Simulation summary

Calculations on a hafnium–nitrogen defect pair (Hf_Al–N_O) in α-alumina [No. 167] (charge -1, spin 1/2, about C1 symmetry, nucleus: Al with 6 O at 1.85 to 2.00 Å, 3.46 Å from the atom with the most spin) with HSE06 (remark: the isotropic part lacks core polarization) yield a ²⁷Al isotropic hyperfine coupling constant of 22.6 MHz and a ²⁷Al dipolar hyperfine coupling b (A∥ = a_iso + 2b) of 1.32 MHz. Calculations on a chromium atom occupying an aluminum lattice site (Cr_Al) in aluminum nitride (AlN) (charge -2, spin 5/2, about C3v symmetry, nucleus: Al with 4 N at 1.81 to 1.92 Å, 3.09 Å from the atom with the most spin, mean of 6 alike) with DD-PBE0 on HSE06 geometries (remark: the isotropic part lacks core polarization) yield a ²⁷Al isotropic hyperfine coupling constant of 1.91 MHz and a ²⁷Al dipolar hyperfine coupling b (A∥ = a_iso + 2b) of 0.57 MHz.